Simulation summary

Q: What does LAK on r²SCAN geometries give for bismuth-doped 3C-SiC (F-43m) with [Bi_C] = 7.6×10²⁰ cm⁻³ (1.56% of that sublattice) (neutral dopants in a periodic supercell, undoped r2SCAN lattice parameters, without SOC) (remark: not checked against measurements; the mass is rough, as the band is strongly mixed)?
A: The band velocity renormalization v/v_undoped at the Fermi surface (corrected for Brillouin-zone folding) is 1.03.

Q: What does ωB97M-V//ωB97X-D3(BJ) give for the gas-phase dissociative ionization e⁻ + ClNO2 → NO2 + Cl⁺ + 2 e⁻ (remark: not checked against measurements)?
A: The thermodynamic energy threshold E_thr at 0 K is 14.44 eV.

Task: estimate the rev-vdW-DF2 result for Pt(cyclo[CH2CH2CHCHCH2CHCHCH])(CH3)2 adsorbed on Si-terminated PtSi(011) (axes b < a < c) (remark: this method missed its lab check).
Answer: formation energy referenced to solid Pt and gas-phase CH4 and H2 8.09 eV

Task: estimate the r²SCAN+rVV10 result for the reaction O-SiMe3* + SiH2Cl2 → O-SiH2Cl* + SiMe3Cl (inhibitor's displacement; following O-H* + SiMe3(NMe2) → O-SiMe3* + HNMe2; the grafted Si is bonded to one O of the surface) on hydroxylated α-cristobalite SiO2(101) with 4.9 single silanols per nm² (cell cross-section 1.63 nm² parallel to the surface) (remark: not checked against measurements).
Answer: ΔE‡ (from the adsorbed state) 2.19 eV, E_TS relative to separated reactants 1.76 eV and overall energy barrier including desorption (largest rise from any state to a later one) 2.19 eV

Q: What does RPBE ΔSCF on r²SCAN+rVV10 geometries give for a Ta atom (bonded to 4 N) of gaseous (tert-butylimido)tris(diethylamido)tantalum (Ta(NtBu)(NEt2)3) (isolated molecule) (remark: its lab check passed, but lacked some of these elements; its calibration, in a metal, may not carry over; less sure for a transition metal in a compound)?
A: The Ta 4f7/2 binding energy (referenced to the vacuum level, calibrated to one measured line) is 28.48 eV.

Task: estimate the r²SCAN+rVV10 result for Ta substitutional at the W site of freestanding single-layer 2H-WSe2.
Answer: favored charge state with the Fermi energy at the gap centre -1 e

Q: What does harmonic transition-state theory on rev-vdW-DF2 give for the reaction Co(cyclo[CCHCHCHCH])(CO)2* → Co(CO)2* + cyclo[CCHCHCHCH]* on Co(0001) (remark: this method missed its lab check on barriers)?
A: The log10(k_1/s⁻¹), forward step, T = 200 °C is 4.4, the log10(k_1/s⁻¹), forward step, T = 300 °C is 5.9, the log10(k_1/s⁻¹), forward step, T = 400 °C is 6.9 and the 300 °C reverse rate constant per site at unit coverages, log10(k/s⁻¹) is 10.5.

Q: What does HSE06 on r²SCAN+rVV10 geometries give for tetragonal (P42/nmc) HfO2 with Ta on 12.5% of the cation sites and N on 6.25% of the anion sites (stress-free, one quasi-random Hf28Ta4O60N4 cell) (remark: not checked against measurements; the tetragonal cell is distorted, and is tetragonal only on average)?
A: The computed band-gap energy (counting any defect levels) is 4.7 eV.

Q: What does DFT (r2SCAN) give for WSi2 (tungsten silicide) [I4/mmm, tetragonal] (C11b, uniaxial strain ⊥ (001), transverse lattice vectors fixed)?
A: The ΔV/V_0 at 1.2% tensile strain is 1.2 %, the ΔV/V_0 at 3% tensile strain is 3.0 %, the ΔV/V_0 at 6% tensile strain is 6.0 % and the ΔV/V_0 at 9% tensile strain is 9.0 %.

Task: estimate the RPBE-D3//r²SCAN+rVV10 result for HCOOH adsorbed on amorphous HfO2 with 6.7 OH per nm² (coverage 0.84 per nm², intact) (remark: not checked against measurements; one small patch, and a learned potential made the glass; at best metastable, as a reacted form is lower in r2SCAN+rVV10).
Answer: binding energy to the surface (negative if bound) -0.92 eV

Task: estimate the HSE06-D3(BJ)//r²SCAN+rVV10 result for the reaction N-SiH(NMe2)2* + H → N-Si(NMe2)2* + H2 (hydrogen abstraction by a radical; following N-H* + SiH(NMe2)3 → N-SiH(NMe2)2* + HNMe2; the grafted Si is bonded to one NH of the surface) on β-Si3N4(0001) with 6.0 NH2 and 6.0 NH per nm² (1.50 nm² cell) (remark: not checked against measurements; no saddle was found).
Answer: overall energy barrier including desorption (largest rise from any state to a later one) 0.08 eV

Q: What does B3LYP-D4/C-PCM give for the Si(SiH3)(SnH3)(OH)–SiH3 molecule in water (bond at the dash intact, prior to any attack)?
A: The d(Si–Si) for the bond to the leaving group is 2.353 angstrom.

Q: What does scalar-relativistic Hartree-Fock give for an isolated pair of neutral Ti and Kr atoms (lowest electronic state found, relative to the separate atoms) (remark: not checked against measurements)?
A: The interaction energy ΔE_int at 1.2 Å is 64.90 eV, the interaction energy ΔE_int at 1.3 Å is 45.84 eV, the interaction energy ΔE_int at 1.4 Å is 32.65 eV, the interaction energy ΔE_int at 1.5 Å is 23.48 eV, the interaction energy ΔE_int at 1.6 Å is 16.90 eV and the interaction energy ΔE_int at 1.8 Å is 8.776 eV.

Q: What does r²SCAN+rVV10 give for Ca/Nb co-substituted wurtzite GaN with cation-site fractions of 16.7% Ca and 8.33% Nb (0 GPa, Ga36Ca8Nb4N48 quasirandom supercell, single configuration) (remark: not checked against measurements)?
A: The clamped static relative permittivity perpendicular to the c axis is 11.37 and the static k value along c at fixed strain is 12.83.

Q: What does r²SCAN + spin-orbit coupling give for SrCu2Ga [R-3m] (remark: not checked against measurements)?
A: The electron-phonon coupling parameter is 0.445, the electron–phonon transport coupling parameter λ_tr for current along a is 0.466, the transport electron-phonon coupling constant λ_tr along c is 0.555 and the logarithmic mean phonon energy, ω_log is 10.0 meV.

Task: estimate the harmonic transition-state theory on optB88-vdW//rev-vdW-DF2 result for the decomposition of surface-bound NH3 to surface-bound NH2 and H on Mo(110) with 1.7 coadsorbed C6H6 per nm² (1.75 nm² of surface per periodic cell) (remark: the same calculation in rev-vdW-DF2 missed its lab check on clean surfaces' barriers; any barrier to entering the layer is left out).
Answer: common logarithm of the reaction probability per surface collision from the gas phase at 300 °C, layer blocking not included -0.9

Q: What does HISS give for a Mo atom occupying a Ga lattice site in wurtzite GaN [P63mc, hexagonal] (spin state with total moment 0 μB for defect charge +3 and 1 μB for defect charge +2) (remark: such values missed their lab check)?
A: The 0 K emission peak width (FWHM) for capture of a CBM electron by the +3 charge state is 0.50 eV.

Q: What does r²SCAN-D4//ωB97X-D3(BJ) give for the reaction HfF2(NH2)(g) + e⁻ → HfF(NH2)⁺(g) + F⁻(g) + e⁻ (remark: not checked against measurements)?
A: The thermodynamic energy threshold E_thr at 0 K is 10.42 eV.

Q: What does LAK + Boltzmann transport with a constant mean free path give for NiAs-type PdSb (r2SCAN lattice parameters and atomic positions) (remark: not checked against measurements)?
A: The three-axis average of the transverse orbital MR at a field-mean free path product of 100 T nm is 1.1 %, the three-axis average of the transverse orbital MR at a field-mean free path product of 1000 T nm is 30 %, the orbital contribution to the longitudinal magnetoresistance at Bλ = 100 T nm, averaged over x, y and z is 0.67 % and the orbital contribution to the longitudinal magnetoresistance at Bλ = 1000 T nm, averaged over x, y and z is 13 %.

Q: What does r²SCAN-D4//ωB97X-D3(BJ) give for the gas-phase silylation Ir(acac)(CO)2 + SiHCl3 → Ir(SiCl3)(CO)2 + Hacac (Hacac: acetylacetone (enol), acac: acetylacetonate) (remark: not checked against measurements)?
A: The heat of reaction ΔH at 298 K is 114.8 kJ/mol.

Q: What does DFT (r2SCAN) give for an In atom (with a share of the trapped electrons; neighbours O at 2.10, 2.17, 2.20 and 2.47 Å; nearest metal In at 2.86 Å; 2.66 Å from the defect) at interstitial H (charge -1; as a hydroxyl; nearest metals Ga at 2.4 Å, Ga at 2.5 Å, In at 2.7 Å, Ga at 2.8 Å and In at 3.0 Å) in indium gallium oxide (amorphous, 3 In per 1 Ga) (remark: not checked against measurements; a learned potential made the glass; it may ionize in a larger cell; metals trap two of the electrons, and in HSE06 such forms are almost never as stable as charge +1; includes a lasting rearrangement of the glass; without the cell's charged background, about 0.2 eV higher per unit of positive charge; with the core hole its sign may differ)?
A: The In 1s binding energy shift in the initial-state approximation, relative to the In mean in the pristine film is 0.26 eV and the initial-state ΔBE(In 1s) vs. the same atom without the defect is 0.20 eV.

Q: What does harmonic transition-state theory on optB88-vdW//rev-vdW-DF2 give for CH3CNCH3* → CH3CNCH2* + H* on the Al-terminated θ-CuAl2(001) surface (remark: the same calculation in rev-vdW-DF2 missed its lab check on barriers)?
A: The log10(k_1/s⁻¹), forward step, T = 200 °C is 4.8, the log10(k_1/s⁻¹), forward step, T = 300 °C is 6.1, the log10(k_1/s⁻¹), forward step, T = 400 °C is 7.0 and the 300 °C reverse rate constant per site at unit coverages, log10(k/s⁻¹) is 7.8.

Q: What does PBEsol + Boltzmann transport with a constant mean free path give for La4B2CI5 [C2/m] (r2SCAN structure, axes b < c < a) (remark: the same calculation in r2SCAN missed its lab check; without dispersion, so weakly bound layers or chains may lie too far apart; a component's sign depends on the scattering that is assumed; so anisotropic that a polycrystal's value can lie far from the mean; numerically unsure, as it hardly conducts in one direction)?
A: The orientation-averaged normal Hall coefficient at 295 K (low field, negative for n-type conduction) is -47.5 ×10⁻¹⁰ m³/C.

Q: What does ωB97M-V/SMD//B3LYP-D4 give for the solution-phase reaction H2O2 + GeF(OH)2(OSiH3) → GeF(OH)2(OOH) + SiH3(OH) (solvent: water) (in pure water, 1 M undissociated molecules, continuum solvation only) (remark: checked against only a few measurements)?
A: The ΔG_rxn at 25 °C is 23.1 kJ/mol and the electronic reaction energy is 24.2 kJ/mol.

Q: What does ωB97M-V//PBE0-D3(BJ) give for the gas-phase reaction GaMe2Cl → GaMeCl + Me (remark: not checked against measurements)?
A: The BDE at 298 K is 313.7 kJ/mol, the Gibbs energy change on reaction at 298 K and 1 bar is 267 kJ/mol, the Gibbs energy change on reaction at 500 K and 1 bar is 234 kJ/mol and the Gibbs energy change on reaction at 700 K and 1 bar is 201 kJ/mol.

Q: What does r²SCAN+rVV10 give for HfCp2Cl2 adsorbed on bare Cu2O(111) (adsorbed as the whole molecule, 0.81 per square nanometre) (remark: partly dissociated, with a bond stretched by over 18%)?
A: The slab deformation energy is 0.98 eV, the adsorbate distortion energy is 2.10 eV, the adsorbate-surface interaction energy E_int at the adsorbed geometry is -5.92 eV and the change in nonlocal dispersion energy on adsorption is -0.85 eV.

Q: What does transition-state theory on r²SCAN-D4//PBE0-D3(BJ) give for the gas-phase reaction Cr(hfac)3 + H2O → Cr(OH)(hfac)2 + Hhfac (hfac: hexafluoroacetylacetonato) (remark: not checked against measurements; the saddle lies below the separated products; the barrier from the reactants' complex may be much higher)?
A: The log10(k′/s⁻¹), with k′ the pseudo-first-order rate constant at 100 Pa co-reactant and 200 °C is -8.2, the log10(k′/s⁻¹), with k′ the pseudo-first-order rate constant at 100 Pa co-reactant and 300 °C is -6.2 and the log10(k′/s⁻¹), with k′ the pseudo-first-order rate constant at 100 Pa co-reactant and 400 °C is -4.9.

Q: What does hybrid DFT (HSE06) give for interstitial O near the interface of amorphous HfO2 on amorphous SiO2 (0.3 Å into the amorphous HfO2 from interface 2, bonded to 2 O at charge +2, bonded to 1 Hf + 1 Si at charge -2) (remark: one site in one model; this method missed its lab check)?
A: The isotropic 17O hyperfine parameter at the most spin-polarized atom in charge state +1 is -53.1 MHz.

Task: estimate the ωB97M-V//ωB97X-D3(BJ) result for the Se + SiH3 dissociation channel of the isolated Se(SiH3) molecule (remark: not checked against measurements).
Answer: bond strength (BDE, 0 K) 3.19 eV

Q: What does DLPNO-CCSD(T)/CBS//B3LYP-D4 plus ωB97M-V/SMD solvation give for H3O⁺-promoted hydrolysis of the P-F bond of [PH(O)2-F]⁻ in water (associative pathway, 3 additional explicit waters, etchant concentration 1 mol/L) (remark: this method missed its lab check; probably too high, as the hydronium must stay beside the bond)?
A: The ΔG‡ at 25 °C (maximum rise in G from the reactants or any prior minimum) is 94.6 kJ/mol and the log10 k (Eyring, per bond, k in s⁻¹, 25 °C, 1 M etchant) is -3.8.

Task: estimate the RPBE//r²SCAN+rVV10 result for the reaction H(g) + Cl* → HCl(g) (abstraction by a radical) at a surface Si atom on Cl-terminated Si0.5Ge0.5(001)-(2×1), pseudomorphically strained to Si (−2.0%) (cell cross-section 2.36 nm² parallel to the surface) (remark: r2SCAN+rVV10 missed its lab check on barriers; one random arrangement of the alloy).
Answer: ΔE‡ (from the adsorbed state) 0.20 eV, E_TS relative to separated reactants 0.25 eV, E_b,rev referenced to the adsorbed products 0.97 eV and overall energy barrier including desorption (largest rise from any state to a later one) 0.25 eV

Q: What does r²SCAN + Landauer transport give for the Σ3 (111)[1-10] symmetric tilt grain boundary in fluorite NiSi2 (remark: this method missed its lab check on pure metals' clean boundaries)?
A: The area-specific resistance is 4.64 fΩ m², the 1 − T̄ (T̄ = mean electron transmission probability) is 72.7 % and the conductance per area from the Landauer formula is 0.1566 ×10¹⁵ S/m².